We ran HSE06 ΔSCF on r2SCAN+rVV10 geometries on a surface O atom (bonded to Hf, and to Hf of the adsorbate; 0.1 Å above the adsorbate-free surface's top heavy atom) beside the adsorbed product of the step O-H* + O-HfCl3* → (O)2HfCl2* + HCl (earlier: HfCl4 binds at O-H and loses Cl as HCl) on surface-hydroxylated m-HfO2(-111) (2.3 OH_t and 2.3 OH_br per nm²) (adsorbed at a surface density of 0.76 × 10¹⁴ per cm²) (remark: its lab check passed, but had no case like this; the product may have lower forms) and found that its O 1s binding energy (referenced to the vacuum level of the adsorbate-free surface, calibrated to one measured line) is 535.09 eV and its oxygen 1s core-electron binding energy shift (ΔCEBE) from the same level in the substrate is -0.11 eV.
We ran PBEsol ΔSCF on r2SCAN+rVV10 geometries on an O atom (in O3Ru; bonded to Ru, and to Rh of the surface; one of 2 alike) of reacted RuO4 (split into O3Ru (on Rh) and O (on Rh)) on adsorbate-free Rh(111) (adsorbed at a surface density of 1.01 × 10¹⁴ per cm²) (remark: its lab check passed, but had no case like this; other products may be lower) and found that its binding energy of the O 1s photoemission line (zero at the Fermi level, calibrated using one measured line) is 529.93 eV.
We ran PBEsol ΔSCF on r2SCAN+rVV10 geometries on an O atom (bonded to C, and to Cu of the surface) of intact adsorbed EtCOOH on adsorbate-free Cu(111) (adsorbed at a surface density of 1.14 × 10¹⁴ per cm²) (remark: its lab check passed, but had no case like this) and found that its binding energy of the O 1s photoemission line (zero at the Fermi level, calibrated using one measured line) is 532.19 eV.
When an O atom (in C5H13AlO; bonded to C and Al, and to Si of the surface) of reacted AlMe2(OiPr) (inserted into a surface Ge-Si bond) on H:Si0.5Ge0.5(100)-(2×1) with both atoms of every dimer singly H-terminated (adsorbed at a surface density of 0.82 × 10¹⁴ per cm²) is calculated with PBEsol ΔSCF on r2SCAN+rVV10 geometries (remark: its lab check passed, but had no case like this; one random arrangement of the alloy; other products may be lower), the O 1s binding energy (referenced to the vacuum level of the adsorbate-free surface, calibrated to one measured line) is 537.68 eV.
We ran PBEsol ΔSCF on r2SCAN+rVV10 geometries on an O atom (in a molecule with no bond to the surface; bonded to 2 H; accepting 2 H bonds from O, donating an H bond to O) of intact adsorbed H2O on (101) surface of α-cristobalite SiO2 with a single-silanol density of 4.9 nm⁻² (adsorbed at a surface density of 0.61 × 10¹⁴ per cm²) (remark: its lab check passed, but had no case like this) and found that its O 1s binding energy (referenced to the vacuum level of the adsorbate-free surface, calibrated to one measured line) is 539.76 eV and its oxygen 1s core-electron binding energy shift (ΔCEBE) from the same level in the substrate is 1.82 eV.
We ran PBEsol ΔSCF on r2SCAN+rVV10 geometries on an O atom (in OH; bonded to H, and to Al and Ni of the surface; donating an H bond to O) of reacted acetic acid (split into C2H3O (on Al and Ni) and OH (on Al and Ni)) on pristine NiAl(110) (adsorbed at a surface density of 1.08 × 10¹⁴ per cm²) (remark: its lab check passed, but had no case like this; other products may be lower) and found that its binding energy of the O 1s photoemission line (zero at the Fermi level, calibrated using one measured line) is 531.39 eV.
We ran HSE06 ΔSCF on r2SCAN+rVV10 geometries on a surface O atom (bonded to H and Ga, and to Ga of the adsorbate; 0.3 Å below the adsorbate-free surface's top heavy atom) beside the adsorbed product of the step O-H* + O-GaMe2* → (O)2GaMe* + CH4 (earlier: GaMe3 binds at O-H and loses Me as CH4) on OH-terminated amorphous InGaZnO4 (6.9 OH nm⁻²) (adsorbed at a surface density of 0.86 × 10¹⁴ per cm²) (remark: its lab check passed, but had no case like this; one small patch, and a learned potential made the glass; the surface is metastable, as it has a lower form; the product may have lower forms) and found that its O 1s binding energy (referenced to the vacuum level of the adsorbate-free surface, calibrated to one measured line) is 537.74 eV and its oxygen 1s core-electron binding energy shift (ΔCEBE) from the same level in the substrate is 3.20 eV.
When a surface O atom (bonded to 3 Mo, and to Si of the adsorbate; 0.3 Å above the adsorbate-free surface's top heavy atom; one of 2 alike) beside reacted SiH2I2 (split into SiH2 (on O) and 2 × I (on Mo)) on Mo(110) with one threefold-site O atom per two top-layer Mo atoms (2×1 periodicity) (adsorbed at a surface density of 0.89 × 10¹⁴ per cm²) is calculated with PBEsol ΔSCF on r2SCAN+rVV10 geometries (remark: its lab check passed, but had no case like this; other products may be lower), the binding energy of the O 1s photoemission line (zero at the Fermi level, calibrated using one measured line) is 531.70 eV.
We ran HSE06 ΔSCF on r2SCAN+rVV10 geometries on a surface O atom (bonded to 4 In; 1.8 Å below the surface's top heavy atom; one of 9 alike) of fluorinated bixbyite-type In2O3(111) with 3.4 F atoms/nm² in bridge sites (remark: its lab check passed, but had no case like this) and found that its O 1s core ionization energy (vacuum-level reference, calibrated using one measured peak) is 535.55 eV and its oxygen 1s core-electron binding energy shift (ΔCEBE) from the same level in the substrate is 0.19 eV.
We ran HSE06 ΔSCF on r2SCAN+rVV10 geometries on an O atom (in ClMoO2; bonded to Mo, and to In of the surface; one of 2 alike) of the adsorbed product of the step MoO2Cl2 → MoO2Cl* + Cl* on pristine InP(110) (adsorbed at a surface density of 0.68 × 10¹⁴ per cm²) (remark: its lab check passed, but had no case like this; the product may have lower forms; less sure, as electrons probably drifted into a level that the hole pulls down) and found that its O 1s binding energy (referenced to the vacuum level of the adsorbate-free surface, calibrated to one measured line) is 536.03 eV.
When a surface O atom (bonded to H and 2 Al, and to Ge of the adsorbate; donating 2 H bonds to O; 0.1 Å above the adsorbate-free surface's top heavy atom) beside intact adsorbed GeCl2 on hydroxylated α-Al2O3(0001), with 15.3 bridging OH per nm² (coverage 0.73 per nm²) is calculated with HSE06 ΔSCF on r2SCAN+rVV10 geometries (remark: its lab check passed, but had no case like this), the O 1s binding energy (referenced to the vacuum level of the adsorbate-free surface, calibrated to one measured line) is 536.11 eV and the oxygen 1s core-electron binding energy shift (ΔCEBE) from the same level in the substrate is 1.95 eV.
We ran PBEsol ΔSCF on r2SCAN+rVV10 geometries on an O atom (bonded to H and C; donating an H bond to O) of intact adsorbed acetylacetone (enol) on adsorbate-free Co(0001) (adsorbed at a surface density of 1.19 × 10¹⁴ per cm²) (remark: its lab check passed, but had no case like this) and found that its binding energy of the O 1s photoemission line (zero at the Fermi level, calibrated using one measured line) is 532.27 eV.
We ran HSE06 ΔSCF on r2SCAN+rVV10 geometries on an O atom (in C5HF6O2, which has no bond to the surface; bonded to C; accepting an H bond from N; one of 2 alike) of reacted hexafluoroacetylacetone (enol) (split into C5HF6O2 (with no bond to the surface) and H (on N)) on AlN(0001) surface with 3/4 of the topmost Al atoms terminated by NH2 and the remaining 1/4 by NH3 (adsorbed at a surface density of 1.00 × 10¹⁴ per cm²) (remark: its lab check passed, but had no case like this; the slab has an unscreened polarization field; the slab's own field lowers the top's lines by roughly 0.55 eV against the substrate's; other products may be lower) and found that its O 1s binding energy (referenced to the vacuum level of the adsorbate-free surface, calibrated to one measured line) is 534.88 eV.
We ran PBEsol ΔSCF on r2SCAN+rVV10 geometries on a surface O atom (bonded to 4 Zr; 2.1 Å below the surface's top heavy atom; one of 6 alike) of bare monoclinic ZrO2(-111) (remark: its lab check passed, but had no case like this) and found that its O 1s core ionization energy (vacuum-level reference, calibrated using one measured peak) is 535.25 eV and its oxygen 1s core-electron binding energy shift (ΔCEBE) from the same level in the substrate is -0.09 eV.
When a surface O atom (bonded to H and 2 Zn; accepting an H bond from O; 0.2 Å above the adsorbate-free surface's top heavy atom) beside reacted EtSH (split into C2H5S (on Zn) and H (on O)) on hydroxylated w-ZnO(0001) with a bridging OH coverage of 5.6 nm⁻² (adsorbed at a surface density of 0.92 × 10¹⁴ per cm²) is calculated with HSE06 ΔSCF on r2SCAN+rVV10 geometries (remark: its lab check passed, but had no case like this; the slab has an unscreened polarization field; the slab's own field lowers the top's lines by roughly 0.2 eV against the substrate's; other products may be lower), the O 1s binding energy (referenced to the vacuum level of the adsorbate-free surface, calibrated to one measured line) is 534.74 eV and the oxygen 1s core-electron binding energy shift (ΔCEBE) from the same level in the substrate is 1.63 eV.
We ran r2SCAN ΔSCF on r2SCAN+rVV10 geometries on a surface O atom (bonded to 4 Ga; 1.7 Å below the surface's top heavy atom; one of 4 alike) of bare (010) face of beta-Ga2O3 (remark: its lab check passed, but had no case like this; the surface is metastable, as it has a lower form) and found that its O 1s core ionization energy (vacuum-level reference, calibrated using one measured peak) is 536.50 eV, its oxygen 1s core-electron binding energy shift (ΔCEBE) from the same level in the substrate is 0.16 eV, its initial-state contribution to the O 1s core-level shift relative to the substrate peak is 0.27 eV and its core-hole screening contribution to the O 1s BE shift relative to the substrate signal is -0.11 eV.